ScRu2CP [Cmcm] | PBEsol | average DOS within approximately ±0.4 eV of the Fermi level 0.414 states/eV per atom
Nb4AlC2 [Cmcm], Ga substituting for Al, 1 in 4 | r2SCAN+D3(BJ)-ATM+SOC | average DOS within approximately ±0.4 eV of the Fermi level 0.401 states/eV per atom
Sr2TiPd3As4 [P-4m2], Ba_Sr, 25% Ba | HSE12s | average DOS within approximately ±0.4 eV of the Fermi level 0.331 states/eV per atom
Ta4PdIr11 [Ama2], far pair | mBEEF | average DOS within approximately ±0.4 eV of the Fermi level 0.386 states/eV per atom
Sr2Rh2Ga3 [C2/m] | HSE06 | average DOS within approximately ±0.4 eV of the Fermi level 0.344 states/eV per atom
CaRh2GaSi [P4/nmm], Tl_Ga, 1 in 6 | r2SCAN+SOC | average DOS within approximately ±0.4 eV of the Fermi level 0.360 states/eV per atom
K2MgCoH6 [P-3], neutral K interstitial, 30-atom cell | rev-vdW-DF2 | average DOS within approximately ±0.4 eV of the Fermi level 0.198 states/eV per atom | near-E_F spin polarization 35.79 % | total spin moment per cell 3.831 μB | largest local magnetic moment (spin contribution) 0.792 μB
V5Ru6Zn [Cmmm] | PBEsol | average DOS within approximately ±0.4 eV of the Fermi level 1.061 states/eV per atom | Hill-averaged shear modulus G_H 106.8 GPa | polycrystalline Young's modulus (Hill) 283.2 GPa | Poisson's ratio (Voigt–Reuss–Hill average) 0.325 | polycrystalline longitudinal elastic wave velocity v_l 6.483 km/s | speed of sound (shear waves, polycrystal) 3.300 km/s
Sn2Si4C3Ge3 [P1], neutral Sn_Ge (next to 3 Si and 1 Sn), 24-atom cell | HSEsol | average DOS within approximately ±0.4 eV of the Fermi level 0.165 states/eV per atom
Mo5Sb4 [I4/m], Si substituting for Sb, 1 in 12 | HSE06 | average DOS within approximately ±0.4 eV of the Fermi level 0.406 states/eV per atom
MgRh2Al [P4/mmm] | LDA | average DOS within approximately ±0.4 eV of the Fermi level 0.325 states/eV per atom
Sn6GeSi3 [P1] | HISS | average DOS within approximately ±0.4 eV of the Fermi level 0.073 states/eV per atom
Mg3Y2Cu [R-3m], neutral V_Y, 24-atom cell | LDA+SOC | average DOS within approximately ±0.4 eV of the Fermi level 0.966 states/eV per atom
TiWCN [P3], Nb_Ti (site 3 of 3), 1 in 9 | BEEF-vdW | average DOS within approximately ±0.4 eV of the Fermi level 0.336 states/eV per atom
Cu3SbSe4 [I-42m] | OFR2 | average DOS within approximately ±0.4 eV of the Fermi level 0.383 states/eV per atom
La2Pd3InGa4 [C222], Si_Ga (site 1 of 3), 1 in 12 | r²SCAN | average DOS within approximately ±0.4 eV of the Fermi level 0.509 states/eV per atom